Calculated properties

When orthorhombic Ga$_{6}$P$_{5}$As [C222] is calculated with LDA (remark: doubtful), the mean electron effective mass is 0.40 m_e.
When AlBN2 [R3m] (+1% biaxial strain in the (0001) plane) is calculated with PBEsol, the mean electron effective mass is 0.42 m_e.